Calculated properties

Compound	Symmetry	Method	Calculated band gap [eV]
triclinic C₁₇H₈Br₂F₄O₂	P1̄	HSE06	2.48